{"formula": "tetragonal TaVPt6", "sg": "P4/mmm", "xc": "DFT (r2SCAN)", "resistivity times mean free path along worst axis [×10⁻¹⁶ Ω m²]": 39.8, "spin polarisation of current [%]": 26}
{"formula": "monoclinic Mn2Ni3Pt2", "sg": "C2/m", "xc": "DFT (r2SCAN)", "resistivity times mean free path along worst axis [×10⁻¹⁶ Ω m²]": 20.9}
{"formula": "orthorhombic Sc2IrPtAl4", "sg": "Amm2", "xc": "DFT (r2SCAN)", "resistivity times mean free path along worst axis [×10⁻¹⁶ Ω m²]": 16.8}
{"formula": "tetragonal Ti2CrIn", "sg": "P4/mmm", "xc": "DFT (r2SCAN)", "resistivity times mean free path along worst axis [×10⁻¹⁶ Ω m²]": 105}
{"formula": "orthorhombic KAg3Br6", "sg": "Cmmm", "xc": "r²SCAN+rVV10", "resistivity times mean free path along worst axis [×10⁻¹⁶ Ω m²]": 163}
{"formula": "Pa2Se4Br", "sg": "Ima2", "xc": "r²SCAN+rVV10", "resistivity times mean free path along worst axis [×10⁻¹⁶ Ω m²]": 830, "spin polarisation of current [%]": 100}
{"formula": "Mg2CuN", "sg": "Cmcm", "xc": "DFT (r2SCAN)", "resistivity times mean free path along worst axis [×10⁻¹⁶ Ω m²]": 84.2}
{"formula": "monoclinic Yb3TaO6", "sg": "C2/m", "xc": "DFT (r2SCAN)", "resistivity times mean free path along worst axis [×10⁻¹⁶ Ω m²]": 151, "spin polarisation of current [%]": -100}
{"formula": "Y2ZnIn", "sg": "P4/mmm", "xc": "DFT (r2SCAN)", "resistivity times mean free path along worst axis [×10⁻¹⁶ Ω m²]": 20.8}
{"formula": "monoclinic Ba3Au8Ga3", "sg": "C2/m", "xc": "DFT (r2SCAN)", "resistivity times mean free path along worst axis [×10⁻¹⁶ Ω m²]": 33.4}
{"formula": "monoclinic Ag2Au5Al2", "sg": "C2/m", "xc": "DFT (r2SCAN)", "resistivity times mean free path along worst axis [×10⁻¹⁶ Ω m²]": 16.9}
{"formula": "tetragonal ordered Hf0.25Zr0.75Fe", "sg": "P4/mmm", "xc": "DFT (r2SCAN)", "resistivity times mean free path along worst axis [×10⁻¹⁶ Ω m²]": 23.8}